First-principles data

We ran vdW-DF-cx on Cu₂Au₂Cs₄TeSe₂S (space group P1, triclinic) and found that its volume is 37.4 Å³ per atom.